First-principles data

Within r2SCAN+rVV10, trigonal Mn2NbS6 (manganese niobium sulfide) (P-31m) is found to have a sliding barrier ΔE_slide of 1.47 meV/Å² and an interlayer sliding barrier (at the harder gap if there are two) of 1.47 meV/Å². Within r2SCAN+U+rVV10, triclinic AgVP2Se6 (P1) is found to have a sliding barrier ΔE_slide of 1.78 meV/Å² and an interlayer sliding barrier (at the harder gap if there are two) of 1.78 meV/Å².